{"formula": "amorphous InGaZnO4 (a-InGaZnO4)", "case": "O atom (bonded to 1 In, 1 Ga and 1 Zn at 1.95 to 2.03 Å), defect-free quenched configuration #2", "xc": "HSE06 on r2SCAN geometries", "remark": "such values missed their lab check; a learned potential made the glass; the sign means little, as η is near 1", "quadrupole coupling C_Q of ¹⁷O [MHz]": -5.07}